α-cristobalite SiO2(101) with 4.9 Q3 silanols (single Si-OH) per nm², reaction O-Hf(NEt2)3* + H2O + H2O → O-Hf(NEt2)2(OH)* + HNEt2 + H2O (co-reactant's ligand exchange; following O-H* + Hf(NEt2)4 → O-Hf(NEt2)3* + HNEt2; the grafted Hf is bonded to one O and one OH of the surface), 1.63 nm² cell by ωB97M-V//r2SCAN+rVV10 (remark: r2SCAN+rVV10 missed its lab check on barriers; a barrierless path may exist; a higher saddle may lie on the way; a lower path may exist) => activation barrier (from the adsorbed state) 0.56 eV, transition-state energy (relative to the separated reactants) -0.47 eV
(111)-oriented silicon in which every top surface atom carries one H atom, etch step (*Si)SiI3 + H2O(g) → *SiH + SiI3(OH)(g) (H2O breaking the last Si-Si back bond), 1.15 nm² cell by HSE06-D3(BJ)//r2SCAN+rVV10 (remark: r2SCAN+rVV10 missed its lab check on barriers; a lower path may exist) => activation barrier (from the adsorbed state) 1.99 eV, transition-state energy (relative to the separated reactants) 1.78 eV, reverse barrier (from the adsorbed products) 2.34 eV, overall barrier (largest rise from any state to a later one, desorption included) 1.99 eV